Computed values

amorphous HfO2 with 6.7 OH per nm², after replacing 5.0 OH per nm² by Br, 1.20 nm² cell | r2SCAN+rVV10 (remark: a rebuilt layer, which a real surface needn't reach; one patch of a glass that a learned potential made) | shift of the vacuum level from the unmodified surface (against the potential deep in the slab): 1.98 eV